DFT results

When CdAl<sub>2</sub> (space group Fm-3m, No. 225) is calculated with DFT (PBEsol) (remark: without LO-TO splitting), the highest phonon wavenumber at q = 0 (without LO–TO splitting) is 213 1/cm. We ran MACE-MPA-0 (machine-learned potential) on Ni<sub>2</sub>GaSi (space group P6<sub>3</sub>/mmc, No. 194) (remark: without LO-TO splitting) and found that its highest phonon wavenumber at q = 0 (without LO–TO splitting) is 356 1/cm.